Computed values

Crystal  Symmetry  Case  Method  Remark  Result
CaAuCu4  F-43m  neutral N interstitial, 24-atom cell  r²SCAN  -  largest displacement of a host atom 0.442 Å
trigonal Y-Ni-In-Ga compound Y3NiIn2Ga3  No. 157  Ga-site Cd, 1/9 substitution  vdW-DF3-opt1  doubtful: it includes the strain energy of another functional's geometry  substitution energy 0.4 eV
orthorhombic Ge1 Hg1 Se1  No. 31  -  TASK  -  computed band gap 0.0 eV
orthorhombic francium copper oxide FrCuO(100) surface  No. 63  6.1 Å thick layer  HSE  -  surface formation energy 0.1 J/m²
rhombohedral calcium copper phosphide CaCu4P2  No. 166  Cu-site Pb (6-fold site), 1/16 substitution  LDA  -  D(E) averaged from about 0.4 eV below to about 0.4 eV above EF 0.188 states/eV per atom
lanthanum rhodium antimonide LaRhSb2  -  slab model of the (100) surface, roughly 13 angstroms thick, using the ordered phase's crystallographic axes, outermost lanthanum atoms replaced by lutetium  GGA-PBEsol  -  D(E) averaged from about 0.2 eV below to about 0.2 eV above EF 0.680 states/eV per atom
monoclinic calcium magnesium selenide CaMg5Se6(010) surface  No. 12  5.9 Å thick layer  HISS+SOC  -  computed band gap 1.0 eV
Ti3Ru8Al5  I4mm  Sn substituting for Al (site 1 of 5), 1 in 10  r²SCAN  -  D(E) averaged from about 0.4 eV below to about 0.4 eV above EF 0.623 states/eV per atom
trigonal zirconium tantalum niobium nitride ZrTaNb4N6  No. 156  neutral vacant Nb site (site 3 of 4), calculated in a cell of 48 atoms  BEEF-vdW  -  D(E) averaged from about 0.4 eV below to about 0.4 eV above EF 0.305 states/eV per atom
Na3CrCl6  P-31c  Br substituting for Cl, 1 in 24  MACE-MPA-0 (machine-learned potential)  -  substitution energy 0.4 eV
hexagonal Sr-Bi compound Sr5Bi3  No. 193  Sr-site Ba (3-fold site), 1/20 substitution  PET-MAD-S 1.6 (machine-learned potential)  -  substitution energy 0.0 eV
Mg2YAg  F-43m  neutral Y-on-Mg antisite (next to 4 Mg and 4 Y), 32-atom cell  MS-PBEl  -  D(E) averaged from about 0.4 eV below to about 0.4 eV above EF 0.533 states/eV per atom